Simulation summary

With DFT (r2SCAN), we obtain for Sb substituting for Si (site 4 of 6) in Si8CGe7 (Pmm2) (1 in 16) a substitution energy of 0.9 eV. Calculations on Sb_Se (next to 4 Cu) in orthorhombic Cu4TeSe5 (Pmmn, no. 59) (1 in every 20 substituted) with WC (remark: doubtful: it includes the strain energy of another functional's geometry) yield a substitution energy of 0.9 eV. Calculations on Nb_Ge in monoclinic Ag2GeTe3 (Cc, no. 9) (1 in every 6 substituted) with hybrid DFT (HSE06) (remark: doubtful: it includes the strain energy of another functional's geometry) yield a substitution energy of -0.1 eV. Calculations on Li_Ca in orthorhombic Ca2MgCu3Sn4 (C222, no. 21) (1 in every 6 substituted) with DFT (r2SCAN) yield a substitution energy of 1.7 eV. Calculations on Li_Pd in tetragonal YPdZnGe2 (I-4m2, no. 119) (1 in every 5 substituted) with DFT (r2SCAN) yield a substitution energy of 0.6 eV. With DFT (PBEsol), we obtain for Pb_Ba in orthorhombic BaHgSnS4 (Ama2, no. 40) (1 in every 4 substituted) a substitution energy of 3.9 eV. With SevenNet-0 (machine-learned potential), we obtain for N_C in tetragonal YRhBC (P4/nmm, no. 129) (1 in every 8 substituted) a substitution energy of -2.1 eV. Calculations on Te substituting for Sb (site 1 of 2) in Zn2Sn2AsSb3 (C2) (1 in 12) with DFT-LDA (remark: doubtful: it includes the strain energy of another functional's geometry) yield a substitution energy of 0.1 eV. With hybrid DFT (HSE06), we obtain for Cd_Zn in triclinic La13Zn2 (P-1, no. 2) (1 in every 4 substituted) (remark: doubtful: it includes the strain energy of another functional's geometry) a substitution energy of -0.1 eV. Calculations on Ge_Sn (site 1 of 3) in monoclinic Zn3Al2Sn3N8 (Pm, no. 6) (1 in every 6 substituted) with DFT-LDA (remark: doubtful: it includes the strain energy of another functional's geometry) yield a substitution energy of -1.2 eV. With DFT-LDA, we obtain for Te_Se (3-fold site) in tetragonal Co4InSe8 (I-4m2, no. 119) (1 in every 16 substituted) (remark: doubtful: it includes the strain energy of another functional's geometry) a substitution energy of 0.2 eV. Calculations on Nb_Si in 1T-SiTe2 (1 in every 18 substituted) with r2SCAN+D3(BJ) yield a substitution energy of -1.0 eV. Calculations on Ag_In in hexagonal Y3Rh3In2 (P6_3/mcm, no. 193) (1 in every 8 substituted) with hybrid DFT (HSE06) yield a substitution energy of 0.9 eV. Calculations on Bi_Ga in chalcopyrite CuGaTe2 (1 in every 8 substituted) with vdW-DF-cx (remark: doubtful: it includes the strain energy of another functional's geometry) yield a substitution energy of 1.4 eV. Calculations on Mg substituting for Ru in RuAl6 (Cmcm) (1 in 4) with r2SCAN+rVV10 yield a substitution energy of 4.4 eV. With hybrid DFT (HSE06), we obtain for Pb_Sn in orthorhombic Cd2SnO4 (1 in every 4 substituted) a substitution energy of 2.8 eV.